Calculated properties

- Zn2AlO2N (space group No. 29): r2SCAN+rVV10 crystallographic density Dx 5.04 g/cc, energy relative to the most stable decomposition products 47 meV/atom, cohesion energy 4.64 eV/atom
- Ca4S3 (space group No. 166): rev-vdW-DF2 magnetic moment 0.0 μB per atom
- CeNiRu2B2 (space group No. 65): r2SCAN bulk elastic modulus 214 GPa
- SrBi2O6 (space group No. 162): HSEsol magnetic moment 0.0 μB per atom
- LiCr3O8 (space group No. 58): r2SCAN+U bulk elastic modulus 55 GPa
- iridarsenite (IrAs2) (space group P21/c): HSE06 magnetic moment 0.0 μB per atom
- Ti7Nb(CO3)16 (space group No. 2): r2SCANh crystallographic density Dx 2.73 g/cc, energy relative to the most stable decomposition products 51 meV/atom
- V3GeN (space group No. 38), nonmagnetic calculation: r2SCAN formation energy per atom -0.8 eV/atom